DFT results

When a neutral Mo monovacancy in W2MoGe2Si4 [I4mm] (36-atom supercell, referenced to the pure elements) is calculated with DFT-r2SCAN, the defect formation enthalpy ΔH_f is 3.65 eV. When Au2Pd3Sn2 [C2/m] is calculated with r²SCAN+SOC, the DOS within ~0.2 eV of E_F is 0.301 states/eV per atom. We ran DFT-r2SCAN on In2Al [C2/c] and found that its mean atomic volume is 23.3 Å³ per atom. When a Br atom occupying a Se lattice site (next to 1 Cd, 2 Pb and 3 Sn) in PbCdSn2Se4 [P2/m] (1 of 16 replaced) is calculated with DFT-HSE06, the calculated energy separation between the highest filled and lowest empty states is 0.000 eV. We ran DFT-PBEsol on Zr substituting for Fe in FeSi2 [P4/mmm] (1 in 8) and found that its DOS within ~0.4 eV of E_F is 0.524 states/eV per atom, its spin polarization ratio near the Fermi energy is 8.63 %, its net magnetic moment of the simulation cell (spin only) is 2.608 μ_B and its maximum spin magnetic moment on a single atom is 0.412 μ_B. We ran r²SCAN+rVV10+SOC on a (110) slab of La6Co2N [C2/m] (film thickness 3.7 Å) (remark: doubtful: it includes the strain energy of another functional's geometry) and found that its E_surf is 0.83 J m-2. We ran WC on a Mo atom occupying a Hf lattice site in HfPdSn [P63mc] (1 of 12 replaced) and found that its DOS within ~0.4 eV of E_F is 0.334 states/eV per atom. We ran DFT-PBEsol on a neutral Ba monovacancy (12-fold site) in Ba4Nb3O10 [I4/mmm] (calculated in a cell of 34 atoms) and found that its DOS within ~0.4 eV of E_F is 0.213 states/eV per atom. We ran MACE-MPA-0 (machine-learned potential) on a (010) slab of triiron boride [Pnma] (film thickness 16.3 Å) and found that its E_surf is 3.09 J m-2. When a neutral Hf monovacancy (site 1 of 3) in Hf3TiNbN5 [R3m] (calculated in a cell of 40 atoms) is calculated with r²SCAN+D3(BJ), the DOS within ~0.4 eV of E_F is 0.307 states/eV per atom. When a Zn atom occupying a Nb lattice site in ilmenite-type lithium metaniobate [R-3] (25% Zn substitution) is calculated with PBEsol+SOC, the net magnetic moment of the simulation cell (spin only) is 2.999 μ_B, the maximum spin magnetic moment on a single atom is 0.717 μ_B and the magnitude of the largest atomic orbital magnetic moment is 0.007 μ_B. We ran DFT (LDA) on a (100) slab of ordered Hg0.5Zn0.5Se0.5Te0.5 [Pmn21] (film thickness 4.3 Å) and found that its electron affinity χ is 3.63 eV.